According to PBEsol, an ultrathin sheet of In8 S2 Se1 Te5 has a ΔE<sub>f</sub> of -0.34 eV atom⁻¹.
According to HSE06+D3(BJ), the neutral point defect Se<sub>i</sub> in Bi2 Sb2 Se3 Te3 (C2/m, no. 12) (30-atom supercell, elemental reference states) (remark: doubtful: it includes the strain energy of another functional's geometry) has an E<sub>form</sub> of 0.75 eV.
According to r²SCAN, Al7 Zn2(10-10) surface (P-31m, no. 162) (slab thickness = 16.9 Å) has a surface energy per unit area of 0.97 J/m2.
At the r²SCAN+D3(BJ)-ATM level, Ag1 C2 Ga1 V4(11-20) surface (P-6m2, no. 187) (slab thickness = 7.2 Å) (remark: doubtful: it includes the strain energy of another functional's geometry) shows a surface energy per unit area of 2.97 J/m2.
According to LDA, Ta substituting for Pt in 1T-PtS2 (P-3m1) (1 in 9) (remark: doubtful) has a net μ<sub>spin</sub> per cell of 0.031 μB and a highest spin moment of any atom of 0.009 μB.
According to PET-OMat-S (machine-learned potential), Ga2 In2 S1 Se3 (Fmm2, no. 42) (remark: doubtful: the cell and its end members may not have kept one structure) has a mixing energy relative to InGaSe<sub>2</sub> and InGaS<sub>2</sub> in the I4/mcm structure of 2.202 meV per atom.
According to HSE06, CaLa2Zn (P4mm) has a theoretical energy gap of 0.00 eV.
At the r²SCAN level, Ge5 Si1(010) surface (P2<sub>1</sub>/m, no. 11) (6.0 Å thick hydrogen-passivated film) shows an electron affinity (EA) of 3.05 eV.